Calculated properties

With r2SCAN, we obtain for hexagonal Lu8Te [P-62m, hexagonal] an ε_2^inter(3 eV) of 12 and an ε_2^inter(5 eV) of 5.2.

Calculations on tetragonal La2Ag5Al3 [P-4m2, tetragonal] with r2SCAN yield an ε_2^inter(0.5 eV) of 62, an ε_2^inter(0.75 eV) of 49, an ε_2^inter(1 eV) of 36, an ε_2^inter(1.25 eV) of 31, an ε_2^inter(1.5 eV) of 26 and an ε_2^inter(2 eV) of 15.

With r2SCAN, we obtain for orthorhombic YZr2As3 [Immm, orthorhombic] an ε_2^inter(0.5 eV) of 27, an ε_2^inter(0.75 eV) of 24, an ε_2^inter(1 eV) of 11, an ε_2^inter(1.25 eV) of 7.4, an ε_2^inter(1.5 eV) of 6.8 and an ε_2^inter(2 eV) of 7.7.

With r2SCAN, we obtain for monoclinic NiSi [C2/m, monoclinic] an ε_2^inter(3 eV) of 13 and an ε_2^inter(5 eV) of 12.

Calculations on cubic Y4AlSe3 [Pm-3m, cubic] with r2SCAN yield an ε_2^inter(3 eV) of 5.9 and an ε_2^inter(5 eV) of 7.9.

Calculations on orthorhombic La2In3Sn [Pmm2, orthorhombic] with r2SCAN yield an ε_2^inter(0.5 eV) of 12, an ε_2^inter(0.75 eV) of 13, an ε_2^inter(1 eV) of 25, an ε_2^inter(1.25 eV) of 36, an ε_2^inter(1.5 eV) of 33 and an ε_2^inter(2 eV) of 14.

With r2SCAN, we obtain for tetragonal BaCa3Mg4 [P4/mmm, tetragonal] an ε_2^inter(0.5 eV) of 73, an ε_2^inter(0.75 eV) of 25, an ε_2^inter(1 eV) of 14, an ε_2^inter(1.25 eV) of 11, an ε_2^inter(1.5 eV) of 9.5 and an ε_2^inter(2 eV) of 11.

Calculations on tetragonal Ti2MnAu [P4/mmm, tetragonal] with r2SCAN yield an ε_2^inter(3 eV) of 15 and an ε_2^inter(5 eV) of 8.6.

Calculations on W2RhIr [Pmmm] with r2SCAN yield an ε_2^inter(0.5 eV) of 17, an ε_2^inter(0.75 eV) of 16, an ε_2^inter(1 eV) of 24, an ε_2^inter(1.25 eV) of 28, an ε_2^inter(1.5 eV) of 33 and an ε_2^inter(2 eV) of 34.

Calculations on hexagonal MgNi6As3P [P-6m2, hexagonal] with r2SCAN yield an ε_2^inter(0.5 eV) of 98, an ε_2^inter(0.75 eV) of 65, an ε_2^inter(1 eV) of 41, an ε_2^inter(1.25 eV) of 22, an ε_2^inter(1.5 eV) of 17 and an ε_2^inter(2 eV) of 14.

Calculations on triclinic AuInSn [P-1, triclinic] with r2SCAN yield an ε_2^inter(3 eV) of 13 and an ε_2^inter(5 eV) of 3.6.

Calculations on hexagonal SrCaNi4Sn2 [P-6m2, hexagonal] with r2SCAN yield an ε_2^inter(3 eV) of 6.0 and an ε_2^inter(5 eV) of 4.4.

Calculations on monoclinic Ag3Ga4 [C2/m, monoclinic] with r2SCAN yield an ε_2^inter(3 eV) of 10 and an ε_2^inter(5 eV) of 2.9.

With r2SCAN+rVV10, we obtain for monoclinic Ba2SrLaSe4 [P2/m, monoclinic] an ε_2^inter(0.5 eV) of 0.12, an ε_2^inter(0.75 eV) of 1.5, an ε_2^inter(1 eV) of 0.60, an ε_2^inter(1.25 eV) of 0.62, an ε_2^inter(1.5 eV) of 1.1 and an ε_2^inter(2 eV) of 0.35.

With r2SCAN, we obtain for Ba2LaPd4Sn3 [P-4m2] an ε_2^inter(3 eV) of 8.1 and an ε_2^inter(5 eV) of 7.1.

Calculations on CeCoPH [P4/nmm] with r2SCAN yield an ε_2^inter(3 eV) of 8.8 and an ε_2^inter(5 eV) of 9.2.